* low quartz (SiO₂), tin substituting for silicon neighboring a silicon-site vacancy, μ_tot(q = -1) = 1 μB, μ_tot(q = -2) = 0 μB, q = -2 in a metastable atomic configuration: HISS (remark: the same atoms are lower as another defect; it has rearranged away from the named sites; one vibration describes it poorly; such values missed their lab check) Huang-Rhys parameter for charge state -1, from the relaxed geometry of charge state -2 91, ħω_eff, charge state q = -1, along the -1/-2 configuration coordinate 17 meV, Huang-Rhys parameter for charge state -2, from the relaxed geometry of charge state -1 73, ħω_eff, charge state q = -2, along the -1/-2 configuration coordinate 20 meV, PL band width W(0 K) for electron capture by the -1 state 0.52 eV
* the reaction SiH3N(C(CH3)(NCH3))(CH3)* → SiH2N(C(CH3)(NCH3))(CH3)* + H* on Co/Si-terminated CoSi2(110): harmonic transition-state theory on r2SCAN+rVV10//rev-vdW-DF2 (remark: the same calculation in rev-vdW-DF2 missed its lab check on barriers; it probably has a faster way to split) log₁₀ of the forward rate constant k_f (s⁻¹) at 200 °C 12.2, log₁₀ of the forward rate constant k_f (s⁻¹) at 300 °C 12.3, log₁₀ of the forward rate constant k_f (s⁻¹) at 400 °C 12.4, 300 °C reverse rate constant per site at unit coverages, log10(k/s⁻¹) -2.2, log10 of the reactive sticking coefficient at 300 °C 0.0
* dissociative (e,2e) reaction of gas-phase SeH(NiPr₂) leading to neutral SeH and structurally rearranged NiPr₂⁺: B2GP-PLYP-D3(BJ)//ωB97X-D3(BJ) (remark: not checked against measurements) 0 K thermochemical limit for the reaction 6.51 eV
* TiAlN2 (I41/amd), Cl trapped at a vacancy of N, Cl next to 3 Al and 3 Ti and 2 N, including the vacancy's formation, Cl taken from Cl2 gas, removed N referred to the pure element: RPBE on rescaled r2SCAN geometries (remark: not checked against measurements) solution energy without ZPE correction 4.69 eV, solution energy E_sol with r²SCAN ZPE 4.74 eV
* the transition state of the gas-phase addition Mo((CH3)3CN)2(N(CH3)2)2 + SiH4 → Mo((CH3)3CNH)((CH3)3CN)(N(CH3)2)2(SiH3), singlet path: ωB97X-D3(BJ) magnitude of the imaginary vibrational frequency 142 1/cm, d(Mo–H) of the additional bond between the reactants 2.31 Å, bond order (Mayer) of the additional Mo···H bonding interaction between the reactants 0.12, overall charge on the first reactant's atoms by Hirshfeld (stockholder) partitioning 0.50 e
* single Cs atom on free-standing ML 1H-NbS₂ with one empty S column: r2SCAN+rVV10 on rev-vdW-DF2 geometries (remark: this method missed its lab check; noisy, as this method makes the sheet falsely magnetic) E_TS − E_free atom for penetration through the sheet 1.06 eV, energy change from an adatom on the pristine sheet to the transition state for crossing the sheet 4.93 eV
* beta-Si₃N₄, rhenium substituting for silicon, charge +2, spin 1/2, about Cs symmetry, nucleus: Si with 4 N at 1.70 to 1.80 Å, 3.09 Å from the atom with the most spin, mean of 2 alike: HSE site spin magnetisation (Voronoi-cell integration) 0.009 electrons, spin-up minus spin-down s occupation in the atom's PAW sphere 0.003 electrons, atomic p spin population ρ_p (PAW sphere) 0.004 electrons, d contribution to the site's PAW-sphere spin magnetisation 0.002 electrons
* Ruddlesden-Popper Ca4Hf3O10, (001) film at +2% biaxial strain, space group P21/c, the ideal Ruddlesden-Popper cell's axes a ≤ b: GGA-PBEsol (remark: the same calculation in PBEsol on the r2SCAN+rVV10 structure missed its lab check; the Ruddlesden-Popper cell can't hold tilts that may lower it) optical relative permittivity parallel to a 4.27, clamped-ion permittivity along the b axis 4.27, ε^∞_cc 4.18
* O vacancy near the SiO₂/4H-SiC(11̄00) interface, 2-coordinated site (all Si) in amorphous SiO₂, 4.4 Å away from interface 1: HSE (remark: one site in one model; a metastable level; this method missed its lab check) Fermi level above the 4H-SiC VBM at which charge states +2 and +1 have equal formation energy 1.19 eV, energy of the 4H-SiC CBM above the +2/+1 transition level 1.94 eV, ε(+2/+1) − E_VBM, a-SiO₂ 3.46 eV, energy from the +2/+1 transition level up to the amorphous SiO₂ CBM 4.01 eV, Fermi level above the 4H-SiC VBM at which charge states +1 and 0 have equal formation energy 0.03 eV, energy of the 4H-SiC CBM above the +1/0 transition level 3.10 eV
* oxidation of SiH₃-H at its Si-H bond by HF-containing aqueous H₂O₂, one-step oxidation mechanism, with 3 additional explicit waters, etchant as a preformed complex at 1 M: PBE0-D3(BJ)/SMD//B3LYP-D4 (remark: this method missed its lab check; the change with temperature is unreliable) log10(k_Eyring/s⁻¹) per bond at 80 °C with 1 mol/L pre-associated etchant -6.9
* gas-phase dissociative electron attachment e⁻ + Se(NH2)(OtBu) → Se(OtBu)⁻ + NH2: ωB97M-V//ωB97X-D3(BJ) (remark: not checked against measurements) 0 K thermochemical limit for the reaction 0.77 eV
* fluorinated monoclinic HfO2(001), with 7.6 bridging F per nm², C atom (bonded to 3 H and C; C-C 1.53 Å) of intact adsorbed ZnEt2, coverage 0.95 per nm²: PBEsol ΔSCF on r2SCAN+rVV10 geometries (remark: its lab check passed, but had no case like this; one of several forms of this termination; the surface is metastable, as it has a lower form) BE(C 1s) relative to E_vac of the surface prior to adsorption (single-line experimental calibration) 290.07 eV